DFT results

We ran r2SCAN on PtFeP2 (P21/m, #11) (remark: doubtful: it includes the strain energy of another functional's geometry) and found that its ΔH_f is -0.33 eV per atom. When Co5AlCu (I4mm, #107) (biaxially strained by +1.6% in the (001) plane, cell otherwise fixed) is calculated with PBEsol, the mean nearest-neighbour distance is 2.444 Å, the distance from aluminum to the closest atom in its first coordination shell is 2.480 Å and the maximum first-shell Al–neighbour separation r_max is 2.597 Å. We ran rev-vdW-DF2 on SnPbSeTe (P4/nmm, #129) and found that its R(589 nm) is 63.42 %, its extinction coefficient k at 589 nm is 4.341, its refractive index at 193 nm is 1.268 and its extinction coefficient k at 193 nm is 1.674. When HfMo2Se8 (P-3m1, #164) is calculated with r2SCAN+D3(BJ), the calculated minimum direct band gap is 0.583 eV. We ran PBEsol on Gd3Se2F4 (I4/mmm, #139) and found that its ΔH_f is -3.17 eV per atom. When Sn7S2Se2Te3 (R-3m, #166) (biaxially strained by +2.4% in the (0001) plane) is calculated with r2SCAN, the strain energy is 7.425 meV atom⁻¹ and the average in-plane stress (σ_xx + σ_yy)/2 (tensile > 0) is 1.715 GPa. We ran PET-OMAD-S (machine-learned potential) on Cd2GeSiN4 (I-4) and found that its C44 is 101.8 GPa, its ν (Hill average) is 0.310, its longitudinal sound speed in the polycrystalline material is 6.420 km/s, its polycrystalline shear wave velocity is 3.369 km/s and its elastic Debye temperature θ_D is 485.2 K. We ran PBEsol on Pb4CdS3Se2 (R3m) and found that its ΔH_f is -0.53 eV per atom. When Cs2CdGeTe4 (I-42m, #121) is calculated with HSE06, the calculated minimum direct band gap is 2.010 eV and the hole effective mass (harmonic mean over directions) is 0.571 m_0. When Ag2AuSn (P3m1) is calculated with LAK (remark: doubtful: it includes the strain energy of another functional's geometry), the ΔH_f is 0.19 eV per atom. We ran PBEsol on HfMnCoPt (Pmmm, #47) (biaxially strained by -1% in the (001) plane) and found that its cell volume per atom is 14.2 Å³/atom. When NiRhAl2 (Fm-3m) is calculated with PET-OMat-S (machine-learned potential), the ΔH_f is -0.82 eV per atom. We ran HSE06 on Sr3Fe3Si2SbO14 (P321, #150) (↑↑↓ spin order) and found that its net spin moment is 0.22 μB/atom. When Rb3AgNa2Li2Te4 (Fmm2, #42) is calculated with B3LYP, the calculated minimum direct band gap is 2.081 eV. When CoAuAgIn (I-4m2, #119) is calculated with PBEsol, the ΔH_f is 0.12 eV per atom. When MnPd2In (Fm-3m) (+2% biaxial strain in the (001) plane) is calculated with PBEsol+DMFT, the calculated band gap is 0.00 eV. We ran PBEsol+SOC on Ca2MnI6 (P-31m, #162) (P = 1 GPa) and found that its net spin moment is 0.56 μB/atom. When CoPtSi2 (P21) is calculated with PBEsol, the density of states within about 0.2 eV of the Fermi energy is 0.405 states/eV per atom. When V4Mn (I4/m) is calculated with HISS, the calculated band gap is 0.00 eV. When AgScS2 (P3m1, #156) is calculated with HSE06, the calculated band gap is 2.62 eV. We ran OFR2 on W2RuPt2Si4 (P3m1, #156) and found that its ΔH_f is -0.14 eV per atom. When Ba2ZnPBi (Cmc21) is calculated with HSE06, the calculated band gap is 0.00 eV. When Fe3CuO (Pm-3m) is calculated with PBEsol+SOC, the net spin moment is 1.36 μB/atom. When A15 Mo3Al (Pm-3n) (-1% uniaxial strain along [111]) is calculated with r2SCAN, the lattice parameter a is 4.944 Å, the volumetric mass density is 8.654 g/cc, the mean nearest-neighbour distance is 2.543 Å, the distance from aluminum to the closest atom in its first coordination shell is 2.755 Å, the maximum first-shell Al–neighbour separation r_max is 2.772 Å and the average lateral strain is 0.302 %. Experiment gives unstrained Mo3Al (cP8, Pm-3n) a = 4.96 Å. Experiment gives unstrained Mo3Al (Pm-3n) a density of 8.2 g/cm³.